At the DD-r2SCANH with spin-orbit coupling level, monoclinic AlNbO4 shows an offset of the lowest direct gap above the band gap computed with DD-r²SCANH of 0.24 eV.